First-principles data

## gas-phase ion-pair formation e⁻ + SbH(NEtMe)2 → SbH(NEtMe)⁻ + NEtMe⁺ (rearranged) + e⁻
ωB97M-V//ωB97X-D3(BJ) results
remark: not checked against measurements
thermochemical threshold energy at 0 K: 6.15 eV

## the gas-phase dissociative ionization e⁻ + AlMe2(hmds) → AlMe2⁺ + hmds + 2 e⁻, hmds: bis(trimethylsilyl)amido
PBE0-D3(BJ)//ωB97X-D3(BJ) results
remark: not checked against measurements
thermochemical threshold energy at 0 K: 10.89 eV

## gas-phase dissociative electron attachment e⁻ + TiCl3(dmae) → TiCl2(dmae) + Cl⁻, dmae: 2-dimethylaminoethoxo
r2SCAN-D4//ωB97X-D3(BJ) results
remark: not checked against measurements
thermochemical threshold energy at 0 K: 0.34 eV

## gas-phase dissociative ionization e⁻ + Pt(MeCp)Me2(NH2) → PtMe2(NH2) + MeCp⁺ + 2 e⁻
ωB97M-V//ωB97X-D3(BJ) results
remark: not checked against measurements; a ground state's spin is unsure
thermochemical threshold energy at 0 K: 10.58 eV

## gas-phase dissociative ionization e⁻ + HfCp(NMe2)3 → HfCp(NMe2)2 + NMe2⁺ (rearranged) + 2 e⁻
B2GP-PLYP-D3(BJ)//ωB97X-D3(BJ) results
remark: not checked against measurements
thermochemical threshold energy at 0 K: 9.73 eV

## gas-phase dissociative electron attachment e⁻ + NbF4(OiPr) → NbF4⁻ + OiPr
B2GP-PLYP-D3(BJ)//ωB97X-D3(BJ) results
remark: not checked against measurements
thermochemical threshold energy at 0 K: 2.62 eV

## the gas-phase ion-pair formation e⁻ + CrO2(NEtMe)2 → CrO2(NEtMe)⁻ + NEtMe⁺ (rearranged) + e⁻
B2GP-PLYP-D3(BJ)//ωB97X-D3(BJ) results
remark: not checked against measurements; the double hybrid and the other functionals disagree
thermochemical threshold energy at 0 K: 7.35 eV

## gas-phase dissociative ionization e⁻ + Hf(vinyl)(NMe2)3 → Hf(vinyl)(NMe2)2⁺ + NMe2 + 2 e⁻
ωB97M-V//ωB97X-D3(BJ) results
remark: not checked against measurements
thermochemical threshold energy at 0 K: 9.60 eV

## gas-phase dissociative ionization e⁻ + Pd(MeCp)(allyl) → Pd(allyl) + MeCp⁺ + 2 e⁻
ωB97M-V//ωB97X-D3(BJ) results
remark: not checked against measurements; a ground state's spin is unsure
thermochemical threshold energy at 0 K: 10.98 eV

## gas-phase dipolar dissociation e⁻ + LaCl3(py) → LaCl3⁻ + py⁺ + e⁻, py: pyridine
B2GP-PLYP-D3(BJ)//ωB97X-D3(BJ) results
remark: not checked against measurements
thermochemical threshold energy at 0 K: 9.18 eV

## gas-phase dissociative electron attachment e⁻ + AlCl(NMe2)2 → AlCl(NMe2) + NMe2⁻
CCSD(T)//ωB97X-D3(BJ) results
remark: not checked against measurements
thermochemical threshold energy at 0 K: 3.45 eV

## the gas-phase dissociative ionization e⁻ + Hf(MeCp)Me → HfMe + MeCp⁺ + 2 e⁻
CCSD(T)//ωB97X-D3(BJ) results
remark: not checked against measurements; a ground state's spin is unsure
thermochemical threshold energy at 0 K: 12.38 eV